DFT-r2SCAN predicts that M-YTaO4 (space group C2/c) has an Y-site bond length averaged over the 8 nearest neighbours of 2.362 Å.
MACE-MPA-0 (machine-learned potential) gives tetragonal ZnCd4S4Te (space group I-4) (remark: without LO-TO splitting) an ω_max(Γ) of 266 1/cm.
DFT-PBEsol predicts that monoclinic ZrTiNb2N2 (space group Pm) has a bulk modulus K of 224 GPa.
DFT-HSE06 gives tetragonal Ir4Pd2InGa5 (space group I4/mmm) a ΔE_f of -0.57 eV/atom.
TPSS gives cubic Co3Si (space group Pm-3m) (biaxially strained by +0.75% in the (111) plane) a calculated bandgap energy of 0.00 eV. Experiment gives unstrained Co3Si (phase not stated) a band gap of 0 eV (metallic, no gap).
SG4 predicts that cubic MgZrIrTl (space group F-43m) has an average volume per atom of 18.0 A^3/atom.
r2SCAN+SOC gives triclinic ZnCdSb2P2 (space group P1) (remark: doubtful: the k-points may have missed a band edge, or a crossing of bands) a calculated bandgap energy of 0.28 eV.
DFT-r2SCAN predicts that tetragonal BaAuInGe2 (space group I-4m2) has an electronic density of states near the Fermi level (within about 0.2 eV) of 0.232 states/eV per atom, a free-carrier plasma energy averaged over all directions of 3.567 eV, an ab-plane unscreened plasma frequency of 3.751 eV, a Drude plasma frequency for light polarized along c of 3.167 eV, a bulk resistivity × MFP, directional mean of 32.11 10⁻¹⁶ Ω m² and a ρλ figure of merit for basal-plane transport of 29.43 10⁻¹⁶ Ω m².